Simulation summary

Formula, Space group, Theory, Result, experiment
monoclinic Fr2Ga2Sb2O, C2/m, r2SCANh, volume per atom 31.9 Å^3/atom, -
delta′-NbN, -, r²SCAN, a-axis lattice constant 2.969 Å; c lattice constant 5.581 Å; mass density 8.332 g/cm3; avg. NN distance rNN 2.210 Å; min. N–1NN distance 2.210 Å; longest N bond length in the first coordination shell 2.210 Å, "a = 2.968, c = 5.549 Å (δ', anti-NiAs type, 298 K); NbN (δ, cubic, Fm-3m): density = 8.3 g/cm³"